DFT results

* pristine Mo(110), band of the bend of SiH bonded to three Mo (the higher in wavenumber of 2 such; one mode per cell) at the reacting site after the step SiH4 → SiH3* + H*, slab model with a cell area of 1.1 nm²: rev-vdW-DF2 (remark: such values missed their lab check in r2SCAN+rVV10; the product may have lower forms) harmonic frequency 618 1/cm
* amorphous SiO<sub>2</sub> surface model (OH coverage = 4.1 nm⁻²), band of the Si-O stretch of OH bonded to Si (mixed with the motion of the slab's own bonds; 4 modes per cell) at the reacting site before the step O-H* + SiH3(NiPr2) → O-SiH3* + HNiPr2, slab model with a cell area of 1.5 nm²: rev-vdW-DF2 (remark: such values missed their lab check in r2SCAN+rVV10; one small patch, and a learned potential made the glass) intensity-weighted average harmonic wavenumber 945 1/cm